Calculated properties

Y<sub>2</sub>Sc<sub>2</sub>Ag<sub>3</sub>Hg<sub>5</sub> in P1; DFT (PBEsol); average DOS within approximately ±0.4 eV of the Fermi level: 0.628 states/eV per atom